Calculated properties

Mg$_{5}$ZnTeS$_{2}$Se$_{3}$ (P1) was studied in DFT-r2SCAN, where its formation energy equals -1.34 eV/atom.